nonpolar o-phase (Pbcn) Hf0.5Zr0.5O2 (101) film with 5 layers of metal ions and vacuum on both sides, indexed on a 4.9 × 5.7 × 5.2 Å cell, Hf and Zr in alternate planes, bare
functional: PBEsol on r2SCAN+rVV10 geometries
remark: not checked against measurements
energy of the crystal that it was cut from relative to the bulk monoclinic (P21/c) phase: 146.2 meV per cation

a free-standing (111) film of 5 cation layers cut from polar orthorhombic (Pca21) ZrO2, polar axis c, with 1 HF taken up on each face per 46 Å² cell
functional: r2SCAN on r2SCAN+rVV10 geometries
remark: not checked against measurements
energy of the crystal that it was cut from relative to the bulk monoclinic (P21/c) phase: 50.0 meV per cation